tetragonal PdV<sub>2</sub> (space group P4/nmm)
functional: PET-OMat-S (machine-learned potential)
enthalpy of formation: -0.18 eV atom⁻¹

monoclinic ordered Ba<sub>0.25</sub>Sr<sub>0.75</sub>LiSb (space group C2/m)
functional: r2SCAN+SOC
remark: doubtful: it includes the strain energy of another functional's geometry
enthalpy of formation: -1.13 eV atom⁻¹

monoclinic Ba<sub>2</sub>BiO<sub>5</sub>Sb (space group P2<sub>1</sub>)
functional: HSE06
enthalpy of formation: -1.98 eV atom⁻¹

hexagonal BGaTa<sub>2</sub> (space group P6<sub>3</sub>/mmc)
functional: N12
enthalpy of formation: -0.64 eV atom⁻¹

orthorhombic Ag<sub>2</sub>CaS<sub>4</sub>Si (space group I222)
functional: r2SCAN+D3(BJ)
enthalpy of formation: -1.02 eV atom⁻¹

Y3Pd2Zn (space group P4/mmm)
functional: SG4
enthalpy of formation: -0.68 eV atom⁻¹

tetragonal CaCsI<sub>4</sub>Rb (space group I4mm)
functional: PET-MAD-S 1.6 (machine-learned potential)
enthalpy of formation: -1.94 eV atom⁻¹

L12 AgPt<sub>3</sub>
functional: r2SCAN
enthalpy of formation: 0.00 eV atom⁻¹

SrIn2O4 (space group C2)
functional: r2SCAN+D3(BJ)
remark: doubtful: it includes the strain energy of another functional's geometry
enthalpy of formation: -2.13 eV atom⁻¹

Al2S3 (space group Cc)
functional: vdW-DF-cx
remark: doubtful: it includes the strain energy of another functional's geometry
enthalpy of formation: -1.17 eV atom⁻¹
measured: Al2S3 (P61): formation enthalpy = -172.9 kcal/mol (298 K, combustion microbomb calorimetry)

orthorhombic LiNOZr (space group Pmmn)
functional: PBEsol
enthalpy of formation: -2.22 eV atom⁻¹

Ti6Ga2N (space group I4/mmm)
functional: PBEsol
enthalpy of formation: -0.75 eV atom⁻¹

ZrVMo (space group P3m1)
functional: PET-OMAD-S (machine-learned potential)
enthalpy of formation: 0.07 eV atom⁻¹

tetragonal RhRu<sub>2</sub> (space group I4/mmm)
functional: RPA@r2SCAN
enthalpy of formation: 0.05 eV atom⁻¹

monoclinic ordered Ba<sub>2</sub>Si<sub>0.5</sub>Ge<sub>0.5</sub>S<sub>2</sub>Se<sub>2</sub> (space group Pm)
functional: vdW-DF2
enthalpy of formation: -1.63 eV atom⁻¹

hexagonal CCsFO<sub>3</sub>Sr (space group P-6m2)
functional: r2SCAN+D3(BJ)-ATM
enthalpy of formation: -2.64 eV atom⁻¹

orthorhombic perovskite magnesium metagermanate
functional: PBEsol+D3(BJ)
enthalpy of formation: -2.25 eV atom⁻¹
measured: MgGeO3 (phase not stated): formation enthalpy = -1208.3 kJ/mol (298 K)

monoclinic gallium niobate (space group P2/c)
functional: PBEsol
enthalpy of formation: -2.44 eV atom⁻¹

tetragonal BaHfN<sub>2</sub> (space group I-42d)
functional: PET-MAD-S 1.6 (machine-learned potential)
enthalpy of formation: -1.54 eV atom⁻¹

cubic Nb<sub>6</sub>PtSn (space group Pm-3)
functional: OFR2
enthalpy of formation: -0.28 eV atom⁻¹

β-PtI2 (space group P21/c)
functional: PET-OMat-S (machine-learned potential)
enthalpy of formation: -0.30 eV atom⁻¹
measured: PtI2 (phase not stated): formation enthalpy = -17.15 kJ/mol (298 K)

rhombohedral BaBiBrMg (space group R-3m)
functional: r2SCAN
enthalpy of formation: -1.46 eV atom⁻¹

rhombohedral Al<sub>2</sub>BGa<sub>2</sub>P<sub>5</sub> (space group R3m)
functional: PET-OMat-S (machine-learned potential)
enthalpy of formation: -0.34 eV atom⁻¹

B19 PtV (space group Pmma)
functional: HSE06
enthalpy of formation: -0.62 eV atom⁻¹

tetragonal N<sub>3</sub>TaV<sub>2</sub> (space group P4/mmm)
functional: MACE-MPA-0 (machine-learned potential)
enthalpy of formation: -0.67 eV atom⁻¹

monoclinic Ba<sub>2</sub>Cl<sub>2</sub>HgO<sub>2</sub> (space group C2/m)
functional: MACE-MPA-0+D3(BJ) (machine-learned potential)
enthalpy of formation: -2.26 eV atom⁻¹

rhombohedral B<sub>6</sub>C (space group R-3m)
functional: PET-OMat-S (machine-learned potential)
enthalpy of formation: -0.01 eV atom⁻¹

tetragonal BaCo<sub>2</sub>Sn<sub>2</sub> (space group I4/mmm)
functional: r2SCAN
enthalpy of formation: -0.12 eV atom⁻¹

tetragonal CdIn<sub>4</sub>La (space group P4/mmm)
functional: PBEsol
enthalpy of formation: -0.21 eV atom⁻¹

tetragonal Ga<sub>4</sub>V<sub>2</sub>Zn (space group I4/mmm)
functional: PBEsol
enthalpy of formation: -0.06 eV atom⁻¹

tetragonal ordered Ag<sub>2</sub>AuTa<sub>0.5</sub>Nb<sub>0.5</sub>Se<sub>4</sub> (space group P-4m2)
functional: PET-MAD-S 1.6 (machine-learned potential)
enthalpy of formation: -0.46 eV atom⁻¹

monoclinic ordered AcLuTe<sub>1.5</sub>S<sub>1.5</sub> (space group Cm)
functional: r2SCAN+D3(BJ)-ATM
enthalpy of formation: -2.12 eV atom⁻¹